DFT results

Q: What does r2SCAN-D4//PBE0-D3(BJ) give for the gas-phase reaction RuH2(CO)4 + NH3 → RuH(NH2)(CO)4 + H2 (remark: not checked against measurements)?
A: The molar enthalpy of reaction, Δ_rH_m, at 298 K is 90.9 kJ mol⁻¹.

Task: estimate the r2SCAN+rVV10//rev-vdW-DF2 result for COH* → OH* + C* on O-precovered Rh(111) (6.0 O/nm²) (cell cross-section 1.01 nm^2) (remark: the same calculation in rev-vdW-DF2 missed its lab check on clean surfaces' barriers; the slab's lower magnetic state isn't used).
Answer: reaction barrier measured from the adsorbed reactant 1.93 eV, activation energy of the reverse reaction from the separately adsorbed products 0.93 eV and ΔΔE_TS (covered − clean, each vs. gas phase) 0.35 eV

Task: estimate the r2SCAN+rVV10 result for wurtzite AlN doped with Hf (6.25% of cation sites), charge-compensated by cation vacancies (2.08% of cation sites) ((0001) film, ε_xx = ε_yy = -3%, single SQS cell (Al₄₄Hf₃N₄₈)).
Answer: Al effective coordination number 4.0, mean bond length of aluminum atoms 1.865 angstrom, Hf effective coordination number 4.1, mean bond length of hafnium atoms 2.024 angstrom, N effective coordination number 3.9 and mean bond length of nitrogen atoms 1.871 angstrom

Q: What does ωB97M-V//r2SCAN+rVV10 give for the reaction [C2H3O2]* + Ru(dmbd)(CO)3 → [C2H3O2]Ru(dmbd)(CO)2* + CO (Ru(dmbd)(CO)3 = tricarbonyl(2,3-dimethylbutadiene)ruthenium) at a full inhibitor layer of acetic acid (bound by AcOH + OH* → C2H3O2* + H2O; 3.4 per nm²), less one molecule per cell, on non-crystalline SiO₂ with 4.1 surface OH groups per square nanometer (simulation cell cross-section 1.45 nm²) (remark: not checked against measurements; an unconfirmed saddle; one patch of a glass that a learned potential made; the slab has a lower form)?
A: The ΔE_TS (vs. separated reactants) is 0.98 eV and the E_TS − E_IS, with the adsorbed state as initial state (IS) is 1.75 eV.

Task: estimate the r2SCAN result for an O atom (bonded to 3 Ga; 2.58 Å from the defect) at interstitial H (charge -1; as H on metal; nearest metals Ga at 1.5 Å, Ga at 2.9 Å, Ga at 2.9 Å, Ga at 3.0 Å and Ga at 3.0 Å) in amorphous Ga2O3 (remark: not checked against measurements; a learned potential made the glass; usually not the lowest form at this charge; includes a lasting rearrangement of the glass; without the cell's charged background, about 0.2 eV higher per unit of positive charge; with the core hole its sign may differ).
Answer: initial-state O 1s core-level binding energy shift relative to the O average in the defect-free film 0.13 eV and change in the atom's initial-state O 1s binding energy on introducing the defect 0.10 eV

Task: estimate the r2SCAN+rVV10 on rescaled PBEsol geometries result for the A-type step on the (111) surface of Al₃Sc (L12 structure, unreconstructed, one layer high, from the vicinal (112) surface with terraces 6.7 Å wide, second lowest-energy edge termination in PBEsol at midway chemical potentials, whose least coordinated atom is Al with 7 neighbours, with 0.33 fewer Sc atoms per period than the crystal and its terraces would have) (remark: such dipoles came out smaller than the few measured ones).
Answer: step dipole moment per repeat unit (positive when it reduces the work function) 0.271 D

Q: What does RPA@PBEsol//r2SCAN+rVV10 give for NH₃ on the unhydroxylated, clean rutile SnO₂(110) slab (not dissociated, surface concentration 0.78E14 cm-2) (remark: depends on the slab's thickness)?
A: The E_ad (negative values indicate attraction to the surface) is -1.83 eV.

Task: estimate the HSE06-D3(BJ)//r2SCAN+rVV10 result for the etch step *InF4 + *O + HF(g) + HF(g) → *InF4-F + *O-H + HF(g) (HF splitting its H-F bond over InF4 and O, with a second HF as the proton's relay) on bixbyite-structure In₂O₃(111) fluorinated to 10.1 F per nm² (1.78 nm^2 surface supercell) (remark: not checked against measurements; other bonds change too; the surface has many forms, and lower ones may exist).
Answer: total co-adsorption energy of the two molecules in the initial state, negative for binding -1.87 eV

Task: estimate the optB88-vdW//r2SCAN+rVV10 result for the reaction O-H* + MoO2Cl2 → O-MoO2Cl* + HCl at a full inhibitor layer of (dimethylamino)trimethylsilane (bound by SiMe3(NMe2) + H* → SiC3H9* + C2H7N; 3.4 per nm²), less one molecule per cell, on non-crystalline TiO₂ with 4.1 surface OH groups per square nanometer (simulation cell cross-section 1.46 nm²) (remark: not checked against measurements; one patch of a glass that a learned potential made).
Answer: ΔE_TS (vs. separated reactants) -0.18 eV, E_TS − E_IS, with the adsorbed state as initial state (IS) 0.66 eV, shift of the transition-state energy by the inhibitor, inhibited less uninhibited surface, each at its best site 0.60 eV, energy of the adsorbed products relative to the separated reactants -0.59 eV and overall energy change of reaction from isolated reactants to isolated products -0.34 eV

Task: estimate the r2SCAN+rVV10//rev-vdW-DF2 result for CH₂C(C)O(ads) → CH₂CO(ads) + C(ads) on Ru(10-15) (remark: the same calculation in rev-vdW-DF2 missed its lab check).
Answer: reaction barrier measured from the adsorbed reactant 1.52 eV

Task: estimate the HISS result for a Ga dangling bond (backed by three N) near the interface of SiO2 on the polar faces of GaN (0.7 Å into the GaN from interface 1, the Ga face, (0001), of GaN against SiO2, total charge 0, reaction: Ga-H + HF → Ga-F + H2) (remark: one path at one site in one model; the H2 is bound to the site; an end point may not be fully relaxed; more than one step, with one saddle converged; the path dips below its end; not checked against measurements).
Answer: backward barrier 0.98 eV

Q: What does transition-state theory on ωB97M-V//r2SCAN+rVV10 give for (cyclopentadienyl)tris(dimethylamido)hafnium adsorbed on a full inhibitor layer of 2,2,6,6-tetramethyl-3,5-heptanedione (enol) (bound by Hthd + OH* → C11H19O2* + H2O; 1.7 per nm²), less one molecule per cell, on non-crystalline HfO₂ with 6.7 surface OH groups per square nanometer (simulation cell cross-section 1.19 nm²) (remark: not checked against measurements; one patch of a glass that a learned potential made; with estimated vibrations)?
A: The E_a(molecular desorption, 250 °C) in the Arrhenius rate law is 1.21 eV, the log10 of the molecular desorption rate constant in s⁻¹ at 150 °C is 4.7, the log10 of the molecular desorption rate constant in s⁻¹ at 250 °C is 7.5 and the log10 of the molecular desorption rate constant in s⁻¹ at 350 °C is 9.3.

Q: What does r2SCAN-D4/SMD//B3LYP-D4 give for Ge–O bond scission in Ge(OH)₃-OGe(OH)₃, a molecular model of GeO₂, via acidic hydrolysis with H₃O⁺ in water (1 M etchant, 3 more waters treated explicitly, associative channel) (remark: this method missed its lab check; the change with temperature is unreliable; probably too high, as the hydronium must stay beside the bond)?
A: The log10 k (Eyring, per bond, k in s⁻¹, 80 °C, 1 M etchant) is 4.3 and the log10 k (Eyring, per bond, k in s⁻¹, 160 °C, 1 M etchant) is 3.8.

Q: What does HSE06 on r2SCAN geometries give for an In atom (bonded to 5 O; 3.73 Å from the defect) at an O vacancy holding one H (charge -1; as H on metal; the missing O was bonded to 2 In, 1 Ga and 1 Zn; nearest metals Zn at 2.1 Å, Ga at 2.2 Å, In at 2.6 Å, Ga at 3.2 Å and In at 3.2 Å) in low-density a-InGaZnO₄ model with ρ = 4.75 g·cm⁻³ (remark: such values missed their lab check, which had only other elements; a learned potential made the glass; it may ionize in a larger cell; metals trap two of the electrons, and in HSE06 such forms are almost never as stable as charge +1; includes a lasting rearrangement of the glass)?
A: The quadrupole coupling constant C_Q of ¹¹⁵In is 194 MHz.

Q: What does r2SCAN ΔSCF on r2SCAN+rVV10 geometries give for an O atom (in CO2; bonded to C; accepting 2 H bonds from O) of reacted CO2 (turned into CHO3 (with OH from the slab, on Al)) on amorphous Al2O3 with 7.2 OH per nm² (coverage 0.90 per nm²) (remark: one small patch, and a learned potential made the glass; the surface is metastable, as it has a lower form; other products may be lower)?
A: The O 1s core-level binding energy (CLBE, from the surface's pre-adsorption vacuum level, aligned to one measured peak) is 537.31 eV, the O 1s CLS relative to the substrate component is 1.28 eV, the initial-state part of BE(O 1s) − BE(substrate O 1s) is 0.57 eV and the relaxation contribution to the O 1s chemical shift with respect to the substrate peak is 0.71 eV.

Task: estimate the LAK on r2SCAN geometries result for an O atom (bonded to 2 In and 2 Zn at 1.84 to 2.12 Å) in a-In–Ga–Zn–O with cation ratio In:Ga:Zn = 1:1:2 (pristine, quenched model 2) (remark: such values missed their lab check; a learned potential made the glass).
Answer: ¹⁷O NMR quadrupolar coupling parameter C_Q 2.12 MHz